{"formula": "LuAgTe2", "sg": "P2/m, monoclinic", "xc": "r²SCAN+rVV10", "formation energy [eV/atom]": -0.97}
{"formula": "LiCrSi2O6", "sg": "C2/c, monoclinic", "xc": "PBE", "formation energy [eV/atom]": -2.48}